(010)-oriented Ag1 Al1 Sr2 surface in P2₁/m, 11.6-Å-thick slab
functional: HSE
work function: 2.7 eV

orthorhombic LaYbO₃ in Pnma, neutral interstitial Li atom (Liᵢ), 40-atom simulation cell, with respect to the elemental phases
functional: TM
remark: doubtful: it includes the strain energy of another functional's geometry
defect formation energy: 2.6 eV

Cd4ZnSe2S3 in P1
functional: r²SCAN
energy of formation: -0.8 eV/atom

O5 Sr2 Zn3, (010) film, film thickness ~8 Å, plane indexed on the ordered lattice
functional: vdW-DF3-opt1
electron affinity: 3.2 eV

Mo1 Nb2 Ru1 in P4/mmm, neutral Nb-on-Ru antisite (NbRu), 32-atom host supercell
functional: DFT-LDA
density of states within about 0.4 eV of the Fermi level: 0.575 states/eV per atom

KSbO3-type KBiO₃, neutral missing K atom (VK) (3-fold site), 60-atom host supercell
functional: r2SCAN+D4
net spin moment of the cell: 0.990 μB
largest spin moment on one atom: 0.042 μB

Ge8 Si7 Sn1 in Pmm2, substitutional Pb impurity at the Si site (PbSi) (site 4 of 5), site fraction 1/14
functional: B3LYP
computed widest gap near the Fermi level: 1.255 eV
computed gap between filled and empty levels: 1.255 eV

Au2 Ga1 Sr1 Zn1 in I-4m2, neutral Ga-on-Au antisite (GaAu), 25-atom host supercell
functional: r²SCAN
mean outward shift of the defect site's first shell of neighbours: -0.108 Å
largest shift of a host atom: 0.149 Å

Ti6PtGe2 in P-62m, (10-10) surface, 6.2 Å film
functional: PET-OMat-S (machine-learned potential)
surface energy: 1.9 J/m2

(001)-oriented Be1 P2 surface in P2₁/c, 6.9-Å-thick slab
functional: HSE
ionization energy: 5.5 eV

TiAl6 in C2/m, (100) surface, 14.2 Å film
functional: WC
density of states within about 0.2 eV of the Fermi level: 0.565 states/eV per atom

K1 Na1 O2 Zn1 in C2/c
functional: HLE17
computed widest gap near the Fermi level: 3.244 eV
computed gap between filled and empty levels: 3.244 eV

Cs2 Pt3 S4 in Fmmm
functional: DD-RSH-CAM
computed band gap: 3.3 eV

Ga1 Hf1 S1 in P4/nmm, neutral missing Hf atom (VHf), 24-atom host supercell
functional: r²SCAN
density of states within about 0.4 eV of the Fermi level: 0.426 states/eV per atom

(110)-oriented Ag1 Au1 Ca1 In1 surface in F-43m, 9.8-Å-thick slab
functional: DFT-LDA
computed band gap: 0.0 eV

(11-20)-oriented Cs2 F6 Fe1 surface in P-3m1, 12.2-Å-thick slab
functional: r²SCAN
mean distance to the nearest neighbour: 2.082 Å
distance between the film's outermost nuclei: 11.41 Å
shortest distance between two atoms: 1.753 Å